Computed values

r2SCAN meta-GGA run on amorphous gallium zinc oxide with an atomic Ga:Zn ratio of 1:2, O atom (bonded to 3 Zn; 3.05 Å from the defect) at an O vacancy holding two H (charge +2; as one H on metal and a hydroxyl; the missing O was bonded to 1 Ga and 3 Zn; nearest metals Zn at 1.7 Å, Zn at 2.0 Å, Zn at 2.9 Å, Ga at 3.0 Å and Zn at 3.1 Å) (remark: not checked against measurements; a learned potential made the glass; includes a lasting rearrangement of the glass; without the cell's charged background, about 0.2 eV higher per unit of positive charge; with the core hole its sign may differ) finished: initial-state oxygen 1s core-electron binding energy minus its mean value in the film without defects = -0.56 eV, initial-state O 1s core-level binding energy shift relative to the same atom in the defect-free structure = 0.17 eV
DD-PBE0 on HSE06 geometries run on GaN, Mo(i) defect, charge +1, spin 1/2, about C3v symmetry, nucleus: Ga with 4 N at 1.92 to 2.00 Å and 1 Mo at 2.69 Å, 2.69 Å from the atom with the most spin, mean of 3 alike (remark: the isotropic part lacks core polarization) finished: gallium-69 contact hyperfine constant = 0.73 MHz, b(⁶⁹Ga) (axial hf term, A∥ = a + 2b) = -0.72 MHz
r2SCAN+rVV10 run on zincblende ZnS(110) surface with one H2S adsorbed per surface Zn atom and 1/3 of the molecules dissociated to SH + H, band of the wag of SH2 bonded to Zn (the highest in wavenumber of 3 such; one mode per cell) at the reacting site after the step S-H* + MoO2Cl2 → S-MoO2Cl* + HCl, 1.2 nm² per periodic cell (remark: not checked against measurements; the product may have lower forms) finished: I_IR per cell (E ⊥ surface) = 1.6 km/mol
rev-vdW-DF2 run on decomposition step of surface-bound cyclic CH(O)CHCHCHCHCH to cyclic CCHCH(O)CHCHCH plus adsorbed H on W(110) (remark: this method missed its lab check) finished: activation energy (E_a) relative to the adsorbed reactant state = 0.62 eV
harmonic transition-state theory on RPBE//rev-vdW-DF2 run on dissociation of adsorbed SiClI3 into adsorbed SiClI2 and I on the Co/Si-terminated CoSi2(110) surface finished: log10(k_rev/s⁻¹) at 300 °C, per site at unit coverages = 0.1, log10 of the reaction probability per incident gas molecule at 300 °C = -7.4
r2SCAN+rVV10 run on amorphous phase of Ta2O5, reaction Ta-O + HBr → Ta-Br + H-O of one molecule with one Ta-O bond, product side, one reacting bond of 2.01 Å picked for a low-energy TS, attacked Ta centre bearing 5 O, departing O bearing 3 Ta at 100° and 141° to the reacting bond (remark: a learned potential made the glass; the attacked bond doesn't fully break) finished: internuclear distance r between the attacked tantalum and the leaving oxygen = 2.24 Å, distance of the molecule's bromine atom from the attacked tantalum atom = 2.65 Å, Br(molecule)–H(transferred) distance = 1.94 Å, separation between the departing oxygen and the hydrogen being transferred = 1.01 Å
PBEsol (partly with r2SCAN force constants) + T-matrix run on monoclinic ZrO2 (P21/c), Ga on Zr's site, charge -1 (remark: not checked against measurements; the defect's scattering is probably a little low; a charged defect's resonance can depend on the cell's size; the host's anharmonic force constants fit less well than usual) finished: lowest frequency of resonant phonon scattering, identified from phase shifts, sharp or broad = 3.7 THz
LAK ΔSCF on r2SCAN geometries run on InGaZnO4 (amorphous, low density, 5.53 g/cm³), Ga atom (neighbours O at 1.85, 1.87, 1.91, 1.97 and 2.10 Å; nearest metal Zn at 2.71 Å; 2.73 Å from the defect) at interstitial H (charge +1; as a hydroxyl; nearest metals Zn at 2.4 Å, Ga at 2.7 Å, Zn at 2.8 Å, Ga at 2.8 Å and Zn at 2.9 Å) (remark: not checked against measurements; a learned potential made the glass; without the cell's charged background, about 0.2 eV higher per unit of positive charge) finished: Ga 2p chemical shift in binding energy, referenced to the average of all Ga sites in the defect-free film = 0.17 eV
HSE06-D3(BJ)//r2SCAN+rVV10 run on hydroxylated monoclinic HfO2(001), with 7.6 bridging OH per nm², reaction O-AlMeCl* + H2O → O-AlCl(OH)* + CH4 (co-reactant's ligand exchange; following O-H* + AlMe2Cl → O-AlMeCl* + CH4; the grafted Al is bonded to two O and one OH of the surface), A_cell = 1.06 nm² (remark: r2SCAN+rVV10 missed its lab check on barriers; the barrier may be largely the molecule's release from another site) finished: energy barrier relative to the adsorbed reactants = 1.12 eV, ΔE_TS (vs. separated reactants) = 0.10 eV, back-reaction barrier from the surface-bound products = 1.85 eV
r2SCAN with half a core hole run on a-In–Ga–Zn–O with cation ratio In:Ga:Zn = 3:1:2, O atom (neighbours In at 2.12 Å (which has 5 O), Zn at 2.15 Å (4 O), In at 2.17 Å (6 O), In at 2.29 Å (6 O)), sample 6, generated by quenching, no defect introduced, smeared by 1 eV, energy axis anchored to the peak position measured for ZnO (remark: such values missed their lab check; a learned potential made the glass) finished: onset energy of the oxygen K-edge NEXAFS spectrum at the 0.25 Mb level = 531.35 eV, centre of gravity of the oxygen K-edge X-ray absorption spectrum over 528–548 eV = 538.25 eV, O K-edge XANES peak energy (peak 1 of 3) = 533.2 eV, energy position of oxygen K-edge XANES peak 2 of 3 = 539.1 eV, energy of the 3rd of 3 peaks in the O K-edge XAS spectrum = 546.7 eV
RPBE//rev-vdW-DF2 run on Mo((CH3)3CN)2(N(CH3)2)2 adsorbed on Mo(321) precovered with 3.0 N(CH3)2 per nm², slab cell with a surface area of 1.67 nm² (remark: the same calculation in rev-vdW-DF2 missed its lab check on clean surfaces; the program warned about an electronic state; an adsorbed state may be short-lived) finished: adsorption energy (negative values indicate binding) = 0.40 eV
DFT (PBEsol) run on Ni diffusion along the Rh(111)/β-Si3N4(0001) coincidence interface, 25:3 lattice match, 30° rotation, strains of 2% and 2% in Si3N4 (remark: the same calculation in r2SCAN missed its lab check; an idealized interface) finished: energy barrier for migration along [-101] of the pair formed by Ni on a Rh site and a Rh vacancy = 2.18 eV, energy barrier for migration along [1-21] of the pair formed by Ni on a Rh site and a Rh vacancy = 2.18 eV, migration energy of the Ni interstitial or interstitialcy along [-101] = 2.21 eV, migration energy of the Ni interstitial or interstitialcy along [1-21] = 2.21 eV
r2SCAN meta-GGA run on a-In–Ga–Zn–O with cation ratio In:Ga:Zn = 1:2:1, O atom (bonded to 2 Ga and 1 Zn; 2.85 Å from the defect) at an O vacancy holding two H (charge +2; as one H on metal and a hydroxyl; the missing O was bonded to 1 In, 1 Ga and 1 Zn; nearest metals Zn at 1.9 Å, Ga at 2.1 Å, In at 2.9 Å, Ga at 3.3 Å and Ga at 3.3 Å) (remark: not checked against measurements; a learned potential made the glass; without the cell's charged background, about 0.2 eV higher per unit of positive charge; with the core hole its sign may differ) finished: initial-state oxygen 1s core-electron binding energy minus its mean value in the film without defects = -0.19 eV, initial-state O 1s core-level binding energy shift relative to the same atom in the defect-free structure = 0.15 eV
DFT (PBEsol) run on alpha-cristobalite SiO2 (101) surface carrying 4.9 × 10¹⁴ single silanols/cm², band of the O-H stretch of weakly hydrogen-bonded OH bonded to Si (the higher in wavenumber of 2 such; 2 modes per cell) at the reacting site before the step O-H* + Si(nPr)Cl3 → O-Si(nPr)Cl2* + HCl, 1.6 nm² per periodic cell finished: ⟨d⟩ of the stretching bonds = 0.979 Å
r2SCAN+rVV10//rev-vdW-DF2 run on reaction AlH2(dmap)* → AlH2* + dmap* on Al-terminated Ni2Al3(10-11), dmap: 1-dimethylamino-2-propoxide (remark: the same calculation in rev-vdW-DF2 missed its lab check; the surface itself rearranges; the barrier may be too low, as DFT didn't follow the whole path; DFT didn't follow the whole path) finished: activation energy (E_a) relative to the adsorbed reactant state = 1.66 eV, E_TS relative to the gas-phase reactant = -1.25 eV
r2SCAN+rVV10 run on ZrSe2/CuBiP2Se6 heterostructure (monolayer on polar monolayer), √3×√3 on 1×1 cells, rotated by 30°, the polar layer strained to fit (remark: not checked against measurements) finished: equibiaxial strain in the CuBiP2Se6 layer = 0.14 %, absolute electrostatic potential step across an isolated CuBiP2Se6 layer on this lattice = 0.288 V, equibiaxial strain in the ZrSe2 layer = 0.00 %
DD-r2SCAN run on InP, Re(In) defect, spin magnetic moments of 2 and 1 μB in charge states +2 and +1, respectively (remark: such values missed their lab check) finished: emission bandwidth at 0 K for electron capture by a center of charge +2 = 0.12 eV, PL band width W(0 K) for hole capture by the +1 state = 0.12 eV
RPBE//rev-vdW-DF2 run on CH3CH(CH3)O(a) → CH3C(CH3)O(a) + H(a) on the Pt(111) facet (remark: not checked against measurements) finished: reaction energy with each species adsorbed separately = -0.82 eV
r2SCAN meta-GGA run on trigonal W2C (P-31m), Ga(C) defect, lowest-energy inequivalent site (remark: not checked against measurements) finished: solution energy of Ga relative to bulk Ga and diamond = 4.68 eV
r2SCAN with a full core hole run on amorphous In-Zn oxide (In:Zn = 1:2), O atom (neighbours Zn at 1.92 Å (which has 4 O), Zn at 1.99 Å (4 O), Zn at 2.06 Å (4 O), In at 2.28 Å (6 O)), defect-free, quenched sample 5, 1 eV broadening, energy scale calibrated to ZnO's measured peak (remark: not checked against measurements; a learned potential made the glass) finished: O K-edge XAS peak cross-section (1st of 3 peaks) = 1.10 Mb, O K-edge XANES peak height (absolute cross section, 2nd of 3 peaks) = 0.76 Mb, O K-edge NEXAFS cross section at the 3rd of 3 maxima = 0.43 Mb
ωB97M-V/SMD//B3LYP-D4 run on oxidation of the Ge–Ge bond in the Ge model cluster GeH2(GeH3)-GeH3 by aqueous H2O2, no supplementary explicit waters, 1 mol·L⁻¹ etchant, one-step oxidation pathway (remark: this method missed its lab check) finished: electronic energy of the reactant complex relative to the isolated reactants = -15.2 kJ mol⁻¹, E_elec(PC) rel. to isolated reactants = -371.7 kJ mol⁻¹
r2SCAN meta-GGA run on cubic Cu (Fm-3m), Co(Cu) defect, supercell size: 108 sites finished: Co Bader charge = 0.20 e, nearest Co–Cu separation = 2.53 Å, offset Δr(Co) from the lattice site = 0.00 Å, number of nearest neighbors of the Co atom = 12, V_rel = 0.6 Å3, isotropic part of the elastic dipole tensor = 0.6 eV
r2SCAN+rVV10 run on polar orthorhombic (Pca21) ZrO2 with Er on 6.25% of the cation sites and compensating vacancies on 1.56% of the O sites, (111) film at 0% biaxial strain, one quasi-random Zr30Er2O63 cell, uniform polarization reversal with the polar and spacer layers swapping roles (remark: this method missed its lab check; real films switch at far lower fields) finished: forward intrinsic coercive field (maximum-slope estimate from the switching path) = 7.6 MV/cm, intrinsic coercive field for backward switching, from the steepest slope of the energy path = 6.1 MV/cm
r2SCAN ΔSCF on r2SCAN+rVV10 geometries run on bare Al(111) surface, C atom (bonded to H and 2 O, and to Al of the surface) of intact adsorbed HCOOH, adsorbed at a surface density of 0.91 × 10¹⁴ per cm² (remark: not checked against measurements) finished: E_B(C 1s) + φ(adsorbate-free surface) − E_B(C 1s of gaseous HCOOH, site bonded to H and 2 O) = -5.22 eV, initial-state part of the C 1s shift (relative to C bonded to H and 2 O in gaseous HCOOH, after adding the adsorbate-free surface's work function) = -1.10 eV, final-state (screening) part of the C 1s shift (relative to C bonded to H and 2 O in gaseous HCOOH, after adding the adsorbate-free surface's work function) = -4.12 eV
LAK on r2SCAN geometries run on a-In–Ga–Zn–O with cation ratio In:Ga:Zn = 1:3:6, O atom (bonded to 1 In, 1 Ga and 2 Zn; 3.32 Å from the defect) at an O vacancy holding two H (charge 0; as two H on metals; the missing O was bonded to 4 Zn; nearest metals Zn at 1.8 Å, Zn at 2.1 Å, Zn at 2.4 Å, Zn at 2.8 Å and Ga at 3.4 Å) (remark: such values missed their lab check; a learned potential made the glass) finished: oxygen-17 quadrupolar coupling C_Q = -3.31 MHz
r2SCAN on r2SCAN+rVV10 geometries run on porous low-k organosilicate glass (SiCOH) with two methyl groups per three Si atoms (simulated as Si27C18O45H54), reaction Si-CH3 + CH3OH → Si-OCH3 + CH4 of one molecule with one Si-CH3 bond, at a typical Si–C linkage of 1.83 Å, target Si bonded to 3 O and 1 C, leaving C to 3 H and 1 Si, with Si–C–X angles of 110°, 110° and 112° (remark: barely checked against measurements; the glass is a bond-switching model; probably about 0.2 eV too low, to judge by coupled cluster on molecules) finished: energy of the activated complex relative to the free gas and the bare glass = 1.81 eV, E_act with respect to the molecule's most favorable state next to the bond = 2.11 eV
HSE06 hybrid DFT run on ordered Hf0.5Zr0.5O2 (Pc), W(Hf) defect, polar orthorhombic phase, Hf and Zr in alternate (001) planes, charge -1, spin 3/2, about C1 symmetry, nucleus: O with 2 Zr at 2.11 to 2.24 Å, 1 W at 2.21 Å and 1 Hf at 2.24 Å, 2.21 Å from the atom with the most spin finished: isotropic ¹⁷O hyperfine constant A_iso = -3.88 MHz, ¹⁷O anisotropic hfi parameter (A∥ − a)/2 = 1.43 MHz, ¹⁷O quadrupole coupling constant = -1.78 MHz, nuclear quadrupole coupling asymmetry η = 0.42, N↑ − N↓ in the atom's Voronoi cell = 0.072 electrons, s contribution to the site's PAW-sphere spin magnetisation = 0.001 electrons
r2SCAN meta-GGA run on cubic GaAs (F-43m), fully relaxed (111)[1-10] shear deformation finished: strain normal to the shear plane at 21% shear strain = 0.4 %, strain normal to the shear plane at 24.5% shear strain = 0.4 %, strain normal to the shear plane at 28% shear strain = 0.2 %, strain normal to the shear plane at 31.5% shear strain = 0.0 %, strain normal to the shear plane at 35% shear strain = -0.4 %, strain normal to the shear plane at 38.5% shear strain = -0.7 %
HSE06 on r2SCAN geometries run on N-site-doped AlN (P63mc, [Se]/([Se]+[N]) = 6.25%, N_Se = 3.0×10²¹ cm⁻³), periodic charge-neutral doping, pristine r2SCAN lattice constants, SOC not included (remark: not checked against measurements; the structure may be peculiar to so small a cell) finished: theoretical centroid of the second-lowest majority-spin impurity band in the band gap, measured from the valence band maximum = 3.12 eV, theoretical second-lowest majority-spin in-gap impurity band bottom above the VBM = 2.56 eV, theoretical maximum energy of the second-lowest majority-spin in-gap impurity band above the VBM = 3.38 eV, filling of the second-lowest majority-spin impurity band in the gap = 100 %, share on Se of the second-lowest majority-spin impurity band in the gap = 1 %, contribution from atoms neighbouring the Se impurity to the second-lowest-lying majority-spin defect band in the gap = 38 %
harmonic transition-state theory on RPBE//rev-vdW-DF2 run on dissociation of adsorbed SiClF3 into adsorbed SiF3 and Cl on F-covered, Si-terminated tetragonal WSi2(112) (9.6 F nm⁻²), slab cell with a surface area of 1.24 nm² (remark: the surface itself rearranges; the barrier may be too high, as the path starts above the reactants' lowest state; the layer rearranges into a higher form than its reference, and a lower one may exist; may include a further rebuilding of the surface; the reactant is unbound in this method, so this means little) finished: log10 k_f(200 °C) in s⁻¹ = -19.4, log10 k_f(300 °C) in s⁻¹ = -13.9, log10 k_f(400 °C) in s⁻¹ = -10.1
r2SCAN meta-GGA run on oxygen vacancy (V_O) in the vicinity of the β-Ga2O3(-201)/amorphous SiO2 interface, 6.1 Å into the β-Ga2O3 from interface 1, at a site bonded to 4 Ga, Fermi level at the VBM of β-Ga2O3, against O2 molecules (remark: one site in one model; not checked against measurements) finished: E^f (q = +1) = 3.17 eV, E^f (q = 0) = 5.11 eV
PBE0-D3(BJ)//ωB97X-D3(BJ) run on gas-phase abstraction Ru(acac)3 + H → Ru(CH3C(O)CHC(CH2)O)(acac)2 + H2, acac: acetylacetonate (remark: the same calculation in ωB97M-V missed its lab check on transition metals' reaction enthalpies) finished: reaction enthalpy ΔH_r (298 K) = -43.5 kJ mol⁻¹